{"compound": "AlB2-type TaB2 (11-20) surface", "space_group": "P6/mmm", "system": "7.7 Å thin film", "method": "PBEsol", "γ_surf [J m-2]": 2.64}
{"compound": "ZrTiSi2", "space_group": "Pmn21", "system": "(010) surface, 13.5 Å film", "method": "PET-MAD-S 1.6 (machine-learned potential)", "γ_surf [J m-2]": 2.64}
{"compound": "Al5As2Sb3", "space_group": "I-4m2", "system": "(100) surface, 6.3 Å film", "method": "MACE-MPA-0 (machine-learned potential)", "γ_surf [J m-2]": 0.51}
{"compound": "TiO2-II (001) surface", "system": "4.9 Å thin film", "method": "PET-OMat-S+D3(BJ) (machine-learned potential)", "γ_surf [J m-2]": 1.20, "observed": "TiO2 (rutile, P42/mnm): mean surface energy = 2.2 J/m² (calorimetry)"}
{"compound": "NaCl-type AlAs (001) surface", "system": "8.0 Å thin film", "method": "PET-OMAD-S (machine-learned potential)", "γ_surf [J m-2]": 0.57}
{"compound": "In3N2As (100) surface", "space_group": "Imm2", "system": "5.6 Å thin film", "method": "PBEsol", "γ_surf [J m-2]": 0.91}
{"compound": "K2Au3 intermetallic", "space_group": "Immm", "system": "(100) surface plane, 7.3 Å thin film", "method": "r²SCAN", "remark": "doubtful: it includes the strain energy of another functional's geometry", "γ_surf [J m-2]": 0.45}
{"compound": "α-ZnCl2 (110) surface", "system": "9.7 Å thin film", "method": "PBEsol", "γ_surf [J m-2]": 0.27}
{"compound": "Cu3Se2", "space_group": "P-421m", "system": "(100) surface, 12.5 Å film", "method": "PBEsol", "γ_surf [J m-2]": 1.15}
{"compound": "lithium germanide (LiGe)", "space_group": "I41/a", "system": "(110) surface plane, 10.5 Å thin film", "method": "PET-OMAD-S (machine-learned potential)", "γ_surf [J m-2]": 0.53}
{"compound": "magnesium tin oxide (Mg2SnO4)", "space_group": "Pbam", "system": "(010) surface plane, 9.8 Å thin film", "method": "PBE", "remark": "doubtful: it includes the strain energy of another functional's geometry", "γ_surf [J m-2]": 1.27}
{"compound": "Ti2Ag intermetallic", "space_group": "I4/mmm", "system": "(001) surface plane, 17.8 Å thin film", "method": "PBE+rVV10L", "remark": "doubtful: it includes the strain energy of another functional's geometry", "γ_surf [J m-2]": 2.93}
{"compound": "CoRh intermetallic", "space_group": "P4/mmm", "system": "(110) surface plane, 5.6 Å thin film", "method": "LDA", "remark": "doubtful: it includes the strain energy of another functional's geometry", "γ_surf [J m-2]": 3.19}
{"compound": "mercury titanium nitride (HgTiN2)", "space_group": "P3m1", "system": "(11-20) surface plane, 5.1 Å thin film", "method": "SevenNet-0 (machine-learned potential)", "γ_surf [J m-2]": 0.71}
{"compound": "sodium molybdenum selenide (NaMo3Se3)", "space_group": "P63/m", "system": "(0001) surface plane, 4.5 Å thin film", "method": "vdW-DF-cx", "remark": "doubtful: it includes the strain energy of another functional's geometry", "γ_surf [J m-2]": 1.21}
{"compound": "hexagonal K3Sb (0001) surface", "system": "10.7 Å thin film", "method": "PET-OMat-S (machine-learned potential)", "γ_surf [J m-2]": 0.17}